First-principles data

Task: estimate the r²SCAN+rVV10 result for HoScCl6 (F222).
Answer: volume 27.9 Å³ per atom

Q: What does r²SCAN+rVV10 give for monoclinic LiNbOCl4 (C2)?
A: The volume is 21.1 Å³ per atom.